Calculations on marcasite RuP2 with r2SCAN meta-GGA yield a magnetic moment of 0.00 μB/atom. With HSE06+D3, we obtain for InSb2S4Cl (C2/m) a magnetic moment of 0.00 μB/atom. Calculations on LiMgSb (Pnma) with r2SCAN+rVV10 yield a magnetic moment of 0.00 μB/atom. With r2SCAN meta-GGA, we obtain for LiAu (I41/amd) a magnetic moment of 0.00 μB/atom. Calculations on Ca2Sb (I4/mmm) with r2SCAN meta-GGA yield a magnetic moment of 0.00 μB/atom. With r2SCAN meta-GGA, we obtain for Y2GaSbO7 (Imma) a magnetic moment of 0.00 μB/atom. Calculations on TlScTe2 (P63/mmc) with r2SCAN+rVV10 yield a magnetic moment of 0.00 μB/atom. With r2SCAN meta-GGA, we obtain for Li5MgSe (P4/mmm) a magnetic moment of 0.04 μB/atom.